| formula | symmetry | case | functional | remark | result |
|---|---|---|---|---|---|
| TiN | Fm-3m | phosphorus diffusing interstitially, stable configuration: substitutional P on the N sublattice plus the ejected N atom | r2SCAN+rVV10 on rescaled r2SCAN geometries | not checked against measurements; the small cell strains the interstitial, raising its energy; the small cell strains the saddle, raising its energy; a lower path may have been missed | migration barrier for diffusion in three dimensions (without zero-point energy) 1.84 eV; migration barrier for diffusion in three dimensions (with zero-point energy from r2SCAN) 1.81 eV |
| HfZrO4 | P21 | Be on Hf's site, an ordered alloy | DD-RSH-CAM | this charge state isn't settled | distance from the Be atom to its nearest neighbour, O (charge 0) 1.61 Å; displacement of the Be atom from the lattice site (charge 0) 0.82 Å; distance from the Be atom to its nearest neighbour, O (charge -2) 1.55 Å; displacement of the Be atom from the lattice site (charge -2) 1.06 Å |
| HfO2 | Pca2_1 | hafnium-site magnesium (MgHf), charge -1, spin 1/2, about C1 symmetry, nucleus: O with 3 Hf at 2.05 to 2.15 Å, 2.76 Å from the atom with the most spin | r2SCAN on HSE06 geometries | this charge is never the stable one; the electron may be partly the host's own | quadrupole coupling eQVzz/h of ¹⁷O 2.26 MHz; net spin on the atom (in its Voronoi cell) 0.026 electrons |
| Pd2Si | P-62m | He trapped at a vacancy of Si, the lowest of the inequivalent Si sites, He next to 9 Pd, including the vacancy's formation, He taken from He gas, removed Si referred to the pure element | RPBE on rescaled r2SCAN geometries | not checked against measurements | solution energy (without zero-point energy) 3.43 eV; solution energy (with zero-point energy from r2SCAN) 3.49 eV |
| NH2-functionalized (101) face of α-cristobalite SiO2 (4.9 groups/nm²) | - | band of the Si-N stretch of NH bonded to Hf and Si (one mode per cell) at the reacting site after the step N-H* + Hf(NEtMe)4 → N-Hf(NEtMe)3* + HNEtMe, computational cell 1.6 nm² in area | GGA-PBEsol | one of several forms of this termination; the product may have lower forms | mean length of the stretching bonds 1.700 Å |
| the reaction cyclo[C(CH3)CH2CH2CH2CH2]* → cyclo[C(CH3)CH2CH2CH2CH]* + H* on Sc/Si-terminated ScSi(010) (axes c < a < b) | - | - | rev-vdW-DF2 | this method missed its lab check | activation barrier from the adsorbed reactant 0.76 eV |
| gaseous InCl3(PMe3) | - | name: trichloro(trimethylphosphine)indium | G0W0@ωB97X-D3(BJ)//ωB97X-D3(BJ) | not checked against measurements | binding energy of occupied level 14 (counted from the highest, with levels of like energy grouped) 23.9 eV; binding energy of occupied level 15 (counted from the highest, with levels of like energy grouped) 23.9 eV; binding energy of occupied level 16 (counted from the highest, with levels of like energy grouped) 24.8 eV; binding energy of occupied level 17 (counted from the highest, with levels of like energy grouped) 25.0 eV; binding energy of occupied level 18 (counted from the highest, with levels of like energy grouped) 25.3 eV; binding energy of occupied level 19 (counted from the highest, with levels of like energy grouped) 25.8 eV |
| TiI4 adsorbed on the Al-terminated (110) face of Al3Ti after preadsorption of 5.7 C2H5 species per nm² | - | slab area 1.4 × 10⁻¹⁴ cm² per cell | RPBE//rev-vdW-DF2 | the same calculation in rev-vdW-DF2 missed its lab check on clean surfaces | adsorption energy (negative if bound) 0.30 eV |
| hexagonal La2O3 | - | lanthanum-site vanadium, charge +1, spin 1/2, about Cs symmetry, nucleus: La with 7 O at 2.32 to 2.73 Å, 3.39 Å from the atom with the most spin | HSE | - | net spin on the atom (in its Voronoi cell) 0.003 electrons; net s spin on the atom (in its PAW sphere) 0.001 electrons; net p spin on the atom (in its PAW sphere) 0.001 electrons; net d spin on the atom (in its PAW sphere) 0.001 electrons; net f spin on the atom (in its PAW sphere) 0.001 electrons |
| As dangling bond (backed by one As, one Ga and one In) with added NH2 near the interface of Al2O3 on As-terminated In0.5Ga0.5As(001) | - | in the In0.5Ga0.5As layer, 1.3 Å from its lower arsenic-terminated (001) boundary with Al2O3 (interface 2) | HSE | one site in one model; the site was built around H, so may be tight; a lower structure may be missing; the passivant also bonds to other atoms; its depth differs with its charge; not checked against measurements | passivation reaction energy (negative if exothermic) exchanging atoms with N2 molecules and H2 molecules (Fermi level at mid-gap of In0.5Ga0.5As) -1.00 eV; passivation reaction energy (negative if exothermic) from NH3, releasing 1/2 H2 (Fermi level at mid-gap of In0.5Ga0.5As) 0.11 eV |
| Na adatom on Al(100) | - | - | RPBE | the same calculation in r2SCAN+rVV10 missed its lab check on metal adatoms | adsorption energy from the free atom (negative if bound) -1.536 eV |
| clean Si(111) 2×2 surface with Si adatoms | - | reaction H2S(g) → SH* + H* (dissociative adsorption; SH goes to the Si adatom and H to the Si rest atom) at an adatom and the nearest rest atom (bare Si and bare Si), slab model with a 1.54 nm² lateral cell | transition-state theory on RPBE//r2SCAN+rVV10 | r2SCAN+rVV10 missed its lab check on barriers | log10 of the rate of crossing the barrier in s⁻¹ (from the gas at 1 Torr, per free site, 400 °C) 1.8; log10 of the rate of crossing the barrier in s⁻¹ (from the gas at 1 Torr, per free site, 600 °C) 1.9; log10 of the rate of crossing the barrier in s⁻¹ (from the gas at 1 Torr, per free site, 800 °C) 2.0; log10 of the rate of crossing the barrier in s⁻¹ (from the gas at 1 Torr, per free site, 1000 °C) 2.1 |
| hydroxylated β-Ga2O3(010), with 5.8 terminal OH and 5.8 bridging OH per nm², after adsorbing 5.8 HF per nm² | - | removal of one surface atom as GaF3(g), 1.37 nm² cell | RPBE//r2SCAN+rVV10 | not checked against measurements; an upper bound; the starting surface has a lower form | removal energy (at the easiest site found, with any ligands taken from the surface) 2.54 eV |
| fluorinated α-Al2O3(0001), θ(F) = 15.3 nm⁻² | - | ligand transfer F* + Al(CH3)3 → CH3* + AlF(CH3)2, which hands CH3 to a top Al atom (originally bonded to 3 O and 3 F; already with 1 CH3 in place of as many F), periodic surface cell, 1.37 nm² in area | transition-state theory on ωB97M-V//r2SCAN+rVV10 | r2SCAN+rVV10 missed its lab check on barriers; a surface atom is also pulled from its site; other bonds change too; the products lie above the transition state | log10 of the rate constant of crossing the barrier in s⁻¹ (from the adsorbed state, 150 °C) -11.4; log10 of the rate constant of crossing the barrier in s⁻¹ (from the adsorbed state, 250 °C) -6.8; log10 of the rate constant of crossing the barrier in s⁻¹ (from the adsorbed state, 350 °C) -3.6 |
| amorphous In2O3 | - | In atom (bonded to 5 O; to 6 O without the defect; 3.75 Å from the defect) at an O vacancy (charge +2; the missing O was bonded to 3 In; nearest metals In at 2.3 Å, In at 2.3 Å, In at 2.6 Å, In at 3.0 Å and In at 3.5 Å) | r²SCAN | not checked against measurements; a learned potential made the glass; includes a lasting rearrangement of the glass; without the cell's charged background, about 0.2 eV higher per unit of positive charge; with the core hole its sign may differ | initial-state In 1s binding-energy shift (relative to its element's mean in the defect-free film) 0.10 eV; initial-state In 1s binding-energy shift (relative to the same atom without the defect) 0.08 eV |
| Si dangling bond (backed by two C and one N) with added OH near the interface of nitrided SiO2 on 4H-SiC(11-20) | - | Δz = 0.7 Å into 4H-SiC from interface 1 | r²SCAN | one site in one model; the site was built around H, so may be tight; a lower structure may be missing; its depth differs with its charge; not checked against measurements | binding energy (positive if bound) relative to a free OH radical (charge 0 before and after) 5.63 eV; binding energy (positive if bound) relative to a free OH radical (Fermi level at the VBM of 4H-SiC) 4.71 eV; binding energy (positive if bound) relative to a free OH radical (Fermi level at mid-gap of 4H-SiC) 5.63 eV; binding energy (positive if bound) relative to a free OH radical (Fermi level at the CBM of 4H-SiC) 5.39 eV |
| amorphous In-Zn mixed oxide with a molar In-to-Zn ratio of 1:2 | - | O atom (bonded to 2 In and 2 Zn; 3.45 Å from the defect) at an O vacancy (charge 0; the missing O was bonded to 1 In and 3 Zn; nearest metals Zn at 1.6 Å, In at 1.6 Å, Zn at 2.2 Å, Zn at 2.8 Å and In at 3.3 Å) | LAK on r2SCAN geometries | such values missed their lab check; a learned potential made the glass; it may ionize in a larger cell | quadrupole coupling C_Q of ¹⁷O 1.54 MHz |
| GaEt3 adsorbed on Ge(100)-(2×1), with one OH and one H on each dimer, and every OH on the same side of the row | - | molecular adsorbate, areal density 0.78 nm⁻² | r2SCAN+rVV10 | at best metastable, as a reacted form is lower in r2SCAN+rVV10 | net Bader charge on the adsorbate -0.06 e; vacuum level shift on adsorption 0.32 eV |
| *RuOF4 → *RuOF3 + *F on Ru(0001) predosed with oxygen to 9.8 atoms nm⁻² | - | slab area 1.02 × 10⁻¹⁴ cm² per cell | optB88-vdW//rev-vdW-DF2 | the same calculation in rev-vdW-DF2 missed its lab check on clean surfaces' barriers; the barrier may be too high, as the path starts above the reactants' lowest state; the layer rearranges into a higher form than its reference, and a lower one may exist; the path may rise further; only an estimate, as no saddle converged | energy of the transition state relative to the gas-phase reactant -1.29 eV |
| rutile GeO2 | P42/mnm | interstitial Ti | HSE | a lower state may be missing; less sure for a partly filled d or f shell; the host's gap may be too narrow; this method missed its lab check | transition level above valence band (+4/+2) 2.34 eV; transition level below conduction band (+4/+2) 1.43 eV |
| gas-phase dissociative ionization e⁻ + AlMe2(iPr-amd) → AlMe(iPr-amd)⁺ + CH3 + 2 e⁻ | - | iPr-amd: N,N'-diisopropylacetamidinato | r2SCAN-D4//ωB97X-D3(BJ) | not checked against measurements | thermochemical threshold energy at 0 K 8.30 eV |
| bare InP(110) | - | etch step *In + *PH2 + HF(g) → *In-F + PH3(g) (HF turning PH2 into PH3; once the site has reacted with 2 HF), 1.47 nm² cell | HSE06-D3(BJ)//r2SCAN+rVV10 | not checked against measurements | adsorption energy before reaction (negative if bound) -0.64 eV; reaction energy (from the separated reactants to the separated products) 0.72 eV; reaction energy (from the separated reactants to the adsorbed products, before desorption) -0.61 eV |
| reaction Al(dmap)Cl* → Al(dmap)* + Cl* on Al-terminated Ni2Al3(10-11) | - | dmap: 1-dimethylamino-2-propoxide | harmonic transition-state theory on rev-vdW-DF2 | this method missed its lab check on barriers; an earlier saddle may be higher | log10 of the forward rate constant in s⁻¹ (200 °C) 8.1; log10 of the forward rate constant in s⁻¹ (300 °C) 8.9; log10 of the forward rate constant in s⁻¹ (400 °C) 9.4; log10 of the backward rate constant in s⁻¹ (300 °C, per site at unit coverages) 8.7 |
| amorphous HfO2 on an amorphous InGaZn4O7 substrate | - | N on O's site with added H (charge +6; 4.0 Å into the amorphous InGaZn4O7 from the interface; nearest its centre are Zn at 1.7 Å, O at 1.8 Å and H at 2.1 Å) in a stack | PBEsol on HSE06 geometries | atoms' shifts narrowly missed their lab check; one small model of the interface; includes a wider rearrangement of the stack; an unsure alignment; atoms move off their sites | initial-state Zn 2p binding-energy shift caused by the defect (one atom 4.1 Å from the defect's centre) 0.91 eV; initial-state Zn 2p binding-energy shift caused by the defect (one atom 4.3 Å from the defect's centre) 0.20 eV; initial-state Zn 2p binding-energy shift caused by the defect (one atom 4.4 Å from the defect's centre) 0.53 eV; initial-state O 1s binding-energy shift caused by the defect (one atom 4.5 Å from the defect's centre) 0.43 eV; initial-state O 1s binding-energy shift caused by the defect (one atom 4.9 Å from the defect's centre) 0.49 eV |